Computed values

LaPdAgSn2 [P4/nmm]
functional: DFT-r2SCAN
La 5d orbital occupancy per atom: 2.1
EF-referenced center of mass of the occupied La 5d partial DOS: -2.11 eV
La 4f orbital occupancy per atom: 0.2
EF-referenced center of mass of the occupied La 4f partial DOS: -1.46 eV
Pd 4d orbital occupancy per atom: 9.3
EF-referenced center of mass of the occupied Pd 4d partial DOS: -3.61 eV